CrHfN3Zr in I4mm / PET-OMat-S (machine-learned potential) / softest optical mode frequency at q = 0 (negative if unstable) 127.9 1/cm
ZrS2 (zirconium disulfide) in P-3m1, sheet, 5 layers / HSE06@PBE / computed lowest direct band-gap energy E_dir 2.669 eV
V2N in I41/amd, (110) surface, 4.2 Å film / PBEsol / surface energy γ 3.13 J m-2
orthorhombic platinum silicide (010) surface, 7.2 Å film / LDA / density of states within about 0.4 eV of the Fermi energy 0.395 states/eV per atom